{"compound": "film of Fm3̄m magnesium oxide (100) on R3̄m KHoS₂ (101̄4)", "method": "r²SCAN+rVV10 with HSE06 band edges", "remark": "4f levels left out", "VBO (MgO relative to KHoS₂) [eV]": -0.582, "CBO (MgO relative to KHoS₂) [eV]": 2.93}
{"compound": "Immm RbO(001) on Fd-3m MgSc2S4(110)", "method": "r²SCAN+rVV10 with HSE06 band edges", "VBO (RbO relative to MgSc₂S₄) [eV]": 1.76, "CBO (RbO relative to MgSc₂S₄) [eV]": 2.65}
{"compound": "film of R3̄m strontium orthovanadate (0001) on R3̄m barium orthovanadate (0001)", "method": "r²SCAN+rVV10 with HSE06 band edges", "VBO (Sr₃V₂O₈ relative to Ba₃V₂O₈) [eV]": 0.209, "CBO (Sr₃V₂O₈ relative to Ba₃V₂O₈) [eV]": 0.0995}
{"compound": "film of Fm3̄m cadmium fluoride (111) on P4bm Ba₂TiSi₂O₈ (100)", "method": "r²SCAN+rVV10 with HSE06 band edges", "VBO (CdF₂ relative to Ba₂TiSi₂O₈) [eV]": -1.09, "CBO (CdF₂ relative to Ba₂TiSi₂O₈) [eV]": -1.73}
{"compound": "film of P3̄m1 magnesium iodide (0001) on R3̄m gallium germanium telluride (0001), fit 2", "method": "r²SCAN+rVV10 with HSE06 band edges", "VBO (MgI₂ relative to GaGeTe) [eV]": -2.03, "CBO (MgI₂ relative to GaGeTe) [eV]": 1.30}
{"compound": "P63/mmc K3P(10-10) on P-3m1 Pr2O3(0001)", "method": "r²SCAN+rVV10 with HSE06 band edges", "remark": "4f levels left out", "VBO (K₃P relative to Pr₂O₃) [eV]": 2.70, "CBO (K₃P relative to Pr₂O₃) [eV]": -1.62}
{"compound": "film of R3̄m cadmium chloride (0001) on Cmcm dysprosium chloride (021)", "method": "r²SCAN+rVV10 with HSE06 band edges", "remark": "4f levels left out", "VBO (CdCl₂ relative to DyCl₃) [eV]": -0.184, "CBO (CdCl₂ relative to DyCl₃) [eV]": -0.107}
{"compound": "Fm-3m SrSe(100) on P3121 Te(10-10)", "method": "r²SCAN+rVV10 with HSE06 band edges", "VBO (SrSe relative to Te) [eV]": -0.822, "CBO (SrSe relative to Te) [eV]": 1.71}
{"compound": "film of Fd3̄m silicon (110) on P2₁3 ruthenium monosilicide (110)", "method": "r²SCAN+rVV10 with HSE06 band edges", "VBO (Si relative to RuSi) [eV]": -0.211, "CBO (Si relative to RuSi) [eV]": 0.209}
{"compound": "film of I4̄2d CuBSe₂ (101) on F4̄3m gallium arsenide (110)", "method": "r²SCAN+rVV10 with HSE06 band edges", "VBO (CuBSe₂ relative to GaAs) [eV]": -0.122, "CBO (CuBSe₂ relative to GaAs) [eV]": 0.917}
{"compound": "film of Fm3̄m lithium bromide (100) on I4̄ zinc aluminum selenide (100)", "method": "r²SCAN+rVV10 with HSE06 band edges", "VBO (LiBr relative to ZnAl₂Se₄) [eV]": 0.422, "CBO (LiBr relative to ZnAl₂Se₄) [eV]": 3.33}
{"compound": "Fm-3m NaH(100) on I4/mmm BaO2(001)", "method": "r²SCAN+rVV10 with HSE06 band edges", "VBO (NaH relative to BaO₂) [eV]": 0.621, "CBO (NaH relative to BaO₂) [eV]": 1.66}
{"compound": "film of Pm3̄m potassium magnesium fluoride (110) on Pnma gadolinium scandate (001), fit 2", "method": "r²SCAN+rVV10 with HSE06 band edges", "remark": "4f levels left out", "VBO (KMgF₃ relative to GdScO₃) [eV]": -3.80, "CBO (KMgF₃ relative to GdScO₃) [eV]": -0.288}
{"compound": "film of P4mm lead titanate (100) on F4̄3m SiGe (110)", "method": "r²SCAN+rVV10 with HSE06 band edges", "VBO (PbTiO₃ relative to SiGe) [eV]": -2.21, "CBO (PbTiO₃ relative to SiGe) [eV]": -0.358}
{"compound": "film of P6₃mc aluminum nitride (112̄0) on R3̄ magnesium titanate (011̄2)", "method": "r²SCAN+rVV10 with HSE06 band edges", "VBO (AlN relative to MgTiO₃) [eV]": 1.30, "CBO (AlN relative to MgTiO₃) [eV]": 1.68}
{"compound": "Fm-3m NaF(100) on Fm-3m Rb2PtCl6(100), fit 2", "method": "r²SCAN+rVV10 with HSE06 band edges", "VBO (NaF relative to Rb₂PtCl₆) [eV]": -2.27, "CBO (NaF relative to Rb₂PtCl₆) [eV]": 3.55}
{"compound": "film of P3̄m1 hafnium disulfide (0001) on I4₁/amd tantalum borate (100)", "method": "r²SCAN+rVV10 with HSE06 band edges", "VBO (HfS₂ relative to TaBO₄) [eV]": 2.17, "CBO (HfS₂ relative to TaBO₄) [eV]": -1.27}
{"compound": "film of Fm3̄m sodium oxide (110) on P3̄m1 Cs₂PtC₂ (101̄0), fit 2", "method": "r²SCAN+rVV10 with HSE06 band edges", "VBO (Na₂O relative to Cs₂PtC₂) [eV]": -2.26, "CBO (Na₂O relative to Cs₂PtC₂) [eV]": -0.180}
{"compound": "P42/mnm GeO2(100) on P2/c ScTaO4(110)", "method": "r²SCAN+rVV10 with HSE06 band edges", "VBO (GeO₂ relative to ScTaO₄) [eV]": 0.720, "CBO (GeO₂ relative to ScTaO₄) [eV]": -1.32}
{"compound": "film of Fm3̄m lithium chloride (100) on P3̄m1 Ag₂BaS₂ (0001)", "method": "r²SCAN+rVV10 with HSE06 band edges", "VBO (LiCl relative to Ag₂BaS₂) [eV]": -2.73, "CBO (LiCl relative to Ag₂BaS₂) [eV]": 3.17}
{"compound": "F-43m ZnS(100) on R-3m NaN3(01-12)", "method": "r²SCAN+rVV10 with HSE06 band edges", "VBO (ZnS relative to NaN₃) [eV]": 1.10, "CBO (ZnS relative to NaN₃) [eV]": -0.736}
{"compound": "film of 4H silicon carbide (112̄0) on Cmc2₁ disilicon dinitride oxide (110)", "method": "r²SCAN+rVV10 with HSE06 band edges", "VBO (SiC relative to Si₂N₂O) [eV]": 1.87, "CBO (SiC relative to Si₂N₂O) [eV]": -1.64}
{"compound": "film of Fm3̄m lithium fluoride (100) on Pca2₁ Bi₂MoO₆ (100), fit 2", "method": "r²SCAN+rVV10 with HSE06 band edges", "VBO (LiF relative to Bi₂MoO₆) [eV]": -2.49, "CBO (LiF relative to Bi₂MoO₆) [eV]": 6.31}
{"compound": "film of Pm3̄m cesium chloride (110) on P4̄m2 AlInAs₂ (112) [zincblende (110)]", "method": "r²SCAN+rVV10 with HSE06 band edges", "VBO (CsCl relative to AlInAs₂) [eV]": -3.93, "CBO (CsCl relative to AlInAs₂) [eV]": 1.26}